Simulation summary

Q: What does binary-encounter-Bethe (BEB) theory on G0W0 levels//ωB97X-D3(BJ) give for gaseous In(NH2)3 (name: triamidoindium) (remark: not checked against measurements)?
A: The rate coefficient for ionization by electron impact (Maxwell–Boltzmann distribution, k_BT_e = 2 eV) is 4.9e-16 m³/s, the rate coefficient for ionization by electron impact (Maxwell–Boltzmann distribution, k_BT_e = 3 eV) is 3.4e-15 m³/s, the rate coefficient for ionization by electron impact (Maxwell–Boltzmann distribution, k_BT_e = 5 eV) is 2e-14 m³/s and the rate coefficient for ionization by electron impact (Maxwell–Boltzmann distribution, k_BT_e = 10 eV) is 9.4e-14 m³/s.

Q: What does binary-encounter-Bethe (BEB) theory on G0W0 levels//ωB97X-D3(BJ) give for gaseous CF3CF=CH2 (name: 2,3,3,3-tetrafluoropropene) (remark: not checked against measurements)?
A: The rate coefficient for ionization by electron impact (Maxwell–Boltzmann distribution, k_BT_e = 2 eV) is 5.7e-17 m³/s, the rate coefficient for ionization by electron impact (Maxwell–Boltzmann distribution, k_BT_e = 3 eV) is 6.6e-16 m³/s, the rate coefficient for ionization by electron impact (Maxwell–Boltzmann distribution, k_BT_e = 5 eV) is 6.1e-15 m³/s and the rate coefficient for ionization by electron impact (Maxwell–Boltzmann distribution, k_BT_e = 10 eV) is 4.5e-14 m³/s.

Task: estimate the binary-encounter-Bethe (BEB) theory on Hartree-Fock orbitals with an ωB97M-V threshold result for gaseous CoCp(NMe3) (name: (cyclopentadienyl)(trimethylamine)cobalt) (remark: not checked against measurements).
Answer: rate coefficient for ionization by electron impact (Maxwell–Boltzmann distribution, k_BT_e = 2 eV) 1.7e-15 m³/s, rate coefficient for ionization by electron impact (Maxwell–Boltzmann distribution, k_BT_e = 3 eV) 8.1e-15 m³/s, rate coefficient for ionization by electron impact (Maxwell–Boltzmann distribution, k_BT_e = 5 eV) 3.8e-14 m³/s and rate coefficient for ionization by electron impact (Maxwell–Boltzmann distribution, k_BT_e = 10 eV) 1.7e-13 m³/s

Q: What does binary-encounter-Bethe (BEB) theory on G0W0 levels//ωB97X-D3(BJ) give for gaseous C6H5F (name: fluorobenzene) (remark: not checked against measurements)?
A: The rate coefficient for ionization by electron impact (Maxwell–Boltzmann distribution, k_BT_e = 2 eV) is 3.7e-16 m³/s, the rate coefficient for ionization by electron impact (Maxwell–Boltzmann distribution, k_BT_e = 3 eV) is 2.8e-15 m³/s, the rate coefficient for ionization by electron impact (Maxwell–Boltzmann distribution, k_BT_e = 5 eV) is 1.8e-14 m³/s and the rate coefficient for ionization by electron impact (Maxwell–Boltzmann distribution, k_BT_e = 10 eV) is 9.3e-14 m³/s.

Task: estimate the binary-encounter-Bethe (BEB) theory on G0W0 levels//ωB97X-D3(BJ) result for gaseous SOBr2 (name: thionyl bromide) (remark: not checked against measurements).
Answer: rate coefficient for ionization by electron impact (Maxwell–Boltzmann distribution, k_BT_e = 2 eV) 3.1e-16 m³/s, rate coefficient for ionization by electron impact (Maxwell–Boltzmann distribution, k_BT_e = 3 eV) 2.8e-15 m³/s, rate coefficient for ionization by electron impact (Maxwell–Boltzmann distribution, k_BT_e = 5 eV) 1.8e-14 m³/s and rate coefficient for ionization by electron impact (Maxwell–Boltzmann distribution, k_BT_e = 10 eV) 9.4e-14 m³/s

Q: What does binary-encounter-Bethe (BEB) theory on G0W0 levels//ωB97X-D3(BJ) give for gaseous IrCp(C2Me2)(CO) (name: (2-butyne)(carbonyl)(cyclopentadienyl)iridium) (remark: not checked against measurements)?
A: The rate coefficient for ionization by electron impact (Maxwell–Boltzmann distribution, k_BT_e = 2 eV) is 2e-15 m³/s, the rate coefficient for ionization by electron impact (Maxwell–Boltzmann distribution, k_BT_e = 3 eV) is 1.1e-14 m³/s, the rate coefficient for ionization by electron impact (Maxwell–Boltzmann distribution, k_BT_e = 5 eV) is 5.8e-14 m³/s and the rate coefficient for ionization by electron impact (Maxwell–Boltzmann distribution, k_BT_e = 10 eV) is 2.6e-13 m³/s.

Task: estimate the binary-encounter-Bethe (BEB) theory on Hartree-Fock orbitals with an ωB97M-V threshold result for gaseous HfCl3(OtBu) (name: (tert-butoxo)trichlorohafnium) (remark: not checked against measurements).
Answer: rate coefficient for ionization by electron impact (Maxwell–Boltzmann distribution, k_BT_e = 2 eV) 2.9e-16 m³/s

Task: estimate the binary-encounter-Bethe (BEB) theory on Hartree-Fock orbitals with an ωB97M-V threshold result for gaseous PbO2 (name: lead dioxide) (remark: not checked against measurements; too low, as an outer core shell is left out).
Answer: rate coefficient for ionization by electron impact (Maxwell–Boltzmann distribution, k_BT_e = 2 eV) 1.4e-16 m³/s, rate coefficient for ionization by electron impact (Maxwell–Boltzmann distribution, k_BT_e = 3 eV) 1.3e-15 m³/s, rate coefficient for ionization by electron impact (Maxwell–Boltzmann distribution, k_BT_e = 5 eV) 8.7e-15 m³/s and rate coefficient for ionization by electron impact (Maxwell–Boltzmann distribution, k_BT_e = 10 eV) 4.6e-14 m³/s

Task: estimate the binary-encounter-Bethe (BEB) theory on G0W0 levels//ωB97X-D3(BJ) result for gaseous GaMe(OEt) (name: ethoxo(methyl)gallium) (remark: not checked against measurements).
Answer: rate coefficient for ionization by electron impact (Maxwell–Boltzmann distribution, k_BT_e = 2 eV) 5.1e-16 m³/s, rate coefficient for ionization by electron impact (Maxwell–Boltzmann distribution, k_BT_e = 3 eV) 3.4e-15 m³/s, rate coefficient for ionization by electron impact (Maxwell–Boltzmann distribution, k_BT_e = 5 eV) 2e-14 m³/s and rate coefficient for ionization by electron impact (Maxwell–Boltzmann distribution, k_BT_e = 10 eV) 1e-13 m³/s

Q: What does binary-encounter-Bethe (BEB) theory on G0W0 levels//ωB97X-D3(BJ) give for gaseous InMe2(OCH2CF3) (name: dimethyl(2,2,2-trifluoroethoxo)indium) (remark: not checked against measurements)?
A: The rate coefficient for ionization by electron impact (Maxwell–Boltzmann distribution, k_BT_e = 2 eV) is 3.2e-16 m³/s, the rate coefficient for ionization by electron impact (Maxwell–Boltzmann distribution, k_BT_e = 3 eV) is 2.8e-15 m³/s, the rate coefficient for ionization by electron impact (Maxwell–Boltzmann distribution, k_BT_e = 5 eV) is 2e-14 m³/s and the rate coefficient for ionization by electron impact (Maxwell–Boltzmann distribution, k_BT_e = 10 eV) is 1.1e-13 m³/s.

Q: What does binary-encounter-Bethe (BEB) theory on G0W0 levels//ωB97X-D3(BJ) give for gaseous LaCl3(thf) (name: trichloro(tetrahydrofuran)lanthanum) (remark: not checked against measurements)?
A: The rate coefficient for ionization by electron impact (Maxwell–Boltzmann distribution, k_BT_e = 2 eV) is 6.5e-16 m³/s, the rate coefficient for ionization by electron impact (Maxwell–Boltzmann distribution, k_BT_e = 3 eV) is 5.8e-15 m³/s, the rate coefficient for ionization by electron impact (Maxwell–Boltzmann distribution, k_BT_e = 5 eV) is 3.8e-14 m³/s and the rate coefficient for ionization by electron impact (Maxwell–Boltzmann distribution, k_BT_e = 10 eV) is 2e-13 m³/s.

Task: estimate the binary-encounter-Bethe (BEB) theory on G0W0 levels//ωB97X-D3(BJ) result for gaseous TiCpH (name: (cyclopentadienyl)hydridotitanium) (remark: not checked against measurements).
Answer: rate coefficient for ionization by electron impact (Maxwell–Boltzmann distribution, k_BT_e = 2 eV) 1e-15 m³/s, rate coefficient for ionization by electron impact (Maxwell–Boltzmann distribution, k_BT_e = 3 eV) 6e-15 m³/s, rate coefficient for ionization by electron impact (Maxwell–Boltzmann distribution, k_BT_e = 5 eV) 3e-14 m³/s and rate coefficient for ionization by electron impact (Maxwell–Boltzmann distribution, k_BT_e = 10 eV) 1.3e-13 m³/s

Q: What does binary-encounter-Bethe (BEB) theory on G0W0 levels//ωB97X-D3(BJ) give for gaseous MnCp(CO)2(N2) (name: dicarbonyl(cyclopentadienyl)(dinitrogen)manganese) (remark: not checked against measurements)?
A: The rate coefficient for ionization by electron impact (Maxwell–Boltzmann distribution, k_BT_e = 2 eV) is 9.3e-16 m³/s, the rate coefficient for ionization by electron impact (Maxwell–Boltzmann distribution, k_BT_e = 3 eV) is 5.7e-15 m³/s, the rate coefficient for ionization by electron impact (Maxwell–Boltzmann distribution, k_BT_e = 5 eV) is 3.2e-14 m³/s and the rate coefficient for ionization by electron impact (Maxwell–Boltzmann distribution, k_BT_e = 10 eV) is 1.6e-13 m³/s.

Q: What does binary-encounter-Bethe (BEB) theory on G0W0 levels//ωB97X-D3(BJ) give for gaseous SiMe2(NMe2) (name: (dimethylamido)dimethylsilicon) (remark: not checked against measurements)?
A: The rate coefficient for ionization by electron impact (Maxwell–Boltzmann distribution, k_BT_e = 2 eV) is 9.7e-16 m³/s, the rate coefficient for ionization by electron impact (Maxwell–Boltzmann distribution, k_BT_e = 3 eV) is 5.6e-15 m³/s, the rate coefficient for ionization by electron impact (Maxwell–Boltzmann distribution, k_BT_e = 5 eV) is 3e-14 m³/s and the rate coefficient for ionization by electron impact (Maxwell–Boltzmann distribution, k_BT_e = 10 eV) is 1.4e-13 m³/s.